First-principles data

[r2SCAN] BaI₂OSr (space group No. 46) (remark: doubtful: it includes the strain energy of another functional's geometry): excess enthalpy over a mechanical mixture of Ibam Sr₂OI₂ and Ibam Ba₂OI₂ = 8.631 meV per atom